Calculated properties

According to r2SCAN on r2SCAN+rVV10 geometries, a surface O atom (bonded to H and Si, and to Ta of the adsorbate; donating an H bond to O; 0.1 Å below the adsorbate-free surface's top heavy atom) beside intact adsorbed Ta(OEt)5 on OH-terminated α-cristobalite SiO<sub>2</sub>(101) bearing 4.9 single Si–OH groups per square nanometer (coverage = 0.61/nm2) has a Bader charge of O (ground state) of -1.49 e and a Bader charge of O (with the core hole, counting its charge) of -0.91 e.

At the r2SCAN on r2SCAN+rVV10 geometries level, an O atom (bonded to C, and to Al of the surface) of intact adsorbed butanal on amorphous Al2O3 with 7.2 OH per nm² (coverage 0.90 per nm²) (remark: one small patch, and a learned potential made the glass; the surface is metastable, as it has a lower form) shows a Bader charge of O (ground state) of -1.25 e.